At the transition-state theory on r2SCAN+rVV10 level, the reaction Ru(PhEt)(Et-chd·H)* + H2 → RuH(PhEt)* + Et-chd·H2 on Cu2O(100) with 5.6 bridging OH per nm² (a model of copper's native oxide), carrying the product of O-H* + Ru(PhEt)(Et-chd) → O-Ru(PhEt)(Et-chd·H)* (1.43 nm² surface unit cell, gas-phase pressure of 10 Pa) (remark: not checked against measurements; a lower path may exist; a spin crossing wasn't calculated; an unconfirmed saddle; its electronic state is in doubt; the path was followed in a higher electronic state; the saddle may be that of another motion; with estimated vibrations) shows a log10 of net reaction events per site per second at 150 °C, disregarding competing reactions of -7.1, a log10 of net reaction events per site per second at 250 °C, disregarding competing reactions of -5.0, a log10 of net reaction events per site per second at 350 °C, disregarding competing reactions of -3.5 and a log10 of net reaction events per site per second at 450 °C, disregarding competing reactions of -2.5.
At the r2SCAN-D4//PBE0-D3(BJ) level, gaseous [V(SH)4]2 (remark: a ground state's spin is unsure) shows an energy of the broken-symmetry singlet relative to the triplet of 1.6 kJ/mol.